First-principles data

MgRh3Sn2 (space group Cmmm, #65) was studied in r2SCAN meta-GGA (remark: metallic, and in good metals electrons carry most of the heat), where its bulk/shear modulus ratio equals 2.45, its longitudinal sound velocity v_L equals 5.06 km/s, its shear-wave speed c_s equals 2.60 km/s, its v_m equals 2.91 km/s, its Debye temperature (Θ_D) equals 344 K and its theoretical minimum κ_L equals 0.90 W m⁻¹ K⁻¹.

Within r2SCAN meta-GGA, MoNi5 (space group P-62m, #189) (remark: metallic, and in good metals electrons carry most of the heat) is found to have a bulk/shear modulus ratio of 3.07, a longitudinal sound velocity v_L of 6.00 km/s, a shear-wave speed c_s of 2.86 km/s, a v_m of 3.22 km/s, a Debye temperature (Θ_D) of 428 K and a theoretical minimum κ_L of 1.3 W m⁻¹ K⁻¹.

Within r2SCAN meta-GGA, Y3MgPd4 (space group P4/mmm) (remark: metallic, and in good metals electrons carry most of the heat) is found to have a bulk/shear modulus ratio of 2.93, a longitudinal sound velocity v_L of 4.31 km/s, a shear-wave speed c_s of 2.09 km/s, a v_m of 2.35 km/s, a Debye temperature (Θ_D) of 257 K and a theoretical minimum κ_L of 0.64 W m⁻¹ K⁻¹.

LaAu9Bi2 (space group R-3m, #166) was studied in r2SCAN meta-GGA (remark: metallic, and in good metals electrons carry most of the heat), where its bulk/shear modulus ratio equals 5.53, its longitudinal sound velocity v_L equals 3.04 km/s, its shear-wave speed c_s equals 1.16 km/s, its v_m equals 1.31 km/s, its Debye temperature (Θ_D) equals 141 K and its theoretical minimum κ_L equals 0.39 W m⁻¹ K⁻¹.

La2MgNi3As4 (space group P-4m2) was studied in r2SCAN meta-GGA (remark: metallic, and in good metals electrons carry most of the heat), where its bulk/shear modulus ratio equals 2.07, its longitudinal sound velocity v_L equals 4.82 km/s, its shear-wave speed c_s equals 2.61 km/s, its v_m equals 2.92 km/s, its Debye temperature (Θ_D) equals 330 K and its theoretical minimum κ_L equals 0.81 W m⁻¹ K⁻¹.

Ba6AuZn5 (space group Cmmm, #65) was studied in r2SCAN meta-GGA (remark: metallic, and in good metals electrons carry most of the heat), where its bulk/shear modulus ratio equals 1.68, its longitudinal sound velocity v_L equals 2.83 km/s, its shear-wave speed c_s equals 1.63 km/s, its v_m equals 1.81 km/s, its Debye temperature (Θ_D) equals 167 K and its theoretical minimum κ_L equals 0.33 W m⁻¹ K⁻¹.

Within r2SCAN+rVV10, C7H12O10SZn (space group Cc) is found to have a bulk/shear modulus ratio of 3.98, a longitudinal sound velocity v_L of 4.45 km/s, a shear-wave speed c_s of 1.93 km/s, a v_m of 2.18 km/s, a Debye temperature (Θ_D) of 308 K and a theoretical minimum κ_L of 1.0 W m⁻¹ K⁻¹.

Within r2SCAN meta-GGA, TiRu3O8 (space group Immm) (remark: metallic, and in good metals electrons carry most of the heat) is found to have a bulk/shear modulus ratio of 2.50, a longitudinal sound velocity v_L of 7.89 km/s, a shear-wave speed c_s of 4.03 km/s, a v_m of 4.51 km/s, a Debye temperature (Θ_D) of 612 K and a theoretical minimum κ_L of 1.8 W m⁻¹ K⁻¹.